Calculated properties

crystal, theory, remark, 0 K thermochemical threshold energy [eV]
gas-phase negative ion formation via e⁻ + ZrCl(OH)₃ → Zr(OH)₃⁻ + Cl, B2GP-PLYP-D3(BJ)//ωB97X-D3(BJ), not checked against measurements, 4.88